| formula | space group | system | functional | remark | E_bind for the most energetically favourable geometry found (positive if bound) [eV] |
|---|---|---|---|---|---|
| Ru | P6_3/mmc, hexagonal | pair of substitutional aluminum (replacing ruthenium) and interstitial nitrogen atoms, 96-site supercell | PBEsol on rescaled r2SCAN geometries | not checked against measurements; the interaction reaches far, so further shells and periodic images may matter | 0.397 |